Simulation summary

When InB3N3As (R3m) is calculated with r2SCAN meta-GGA, the density of states within about 0.2 eV of the Fermi level is 0.075 states/eV per atom.